DFT results

monoclinic Cu$_{4}$SiGeSe$_{6}$ in Cm | rSCAN (remark: doubtful: it includes the strain energy of another functional's geometry) | energy of mixing from Cu2SiSe3 and Cu2GeSe3 in the Cmc21 structure -0.332 meV/atom